First-principles data

Within PBEsol, the CoPt (11-20) surface in #166 (film thickness 8.0 Å) is found to have a net magnetization of 1.14 μB per atom.